Computed values

When Ge on Si's site next to a vacancy of Si in beta-Si3N4 in P63/m (charge -2, on the N site with 3 Si at 1.73 Å, atom: N with 2 Si at 1.62 to 1.63 Å, 1.9 Å from the defect) is calculated with DFT (r2SCAN), the ground-state q_Bader(N) is -2.24 e and the change in N Bader charge relative to the perfect crystal is 0.09 e.
We ran DFT (r2SCAN) on an N atom (bonded to 5 Ti at 2.06 to 2.15 Å; 3.1 Å from the defect's centre; in the electrode's outer plane) at F on O's site (1.9 Å into the amorphous HfO2 from the electrode's outer plane) in a stack of amorphous HfO2 layer between (001)-oriented TiN electrodes with an additional 5.2 oxygen atoms per square nanometre (remark: one small model of the interface; the stack has a lower, rebuilt form) and found that its Bader partial charge q of nitrogen (ground state) is -1.70 e.